First-principles data

crystal, space group, theory, result, lab value
SrLaBi, P4/nmm, r2SCAN+rVV10, L* 66; a* coordinate in CIELAB color space 7; yellowness (b*) -10; CIELAB chroma C* 13, -
54R-ZnS, -, HSE, calculated energy band gap 3.38 eV, ZnS (β (cubic)): band gap = 3.6 eV (direct)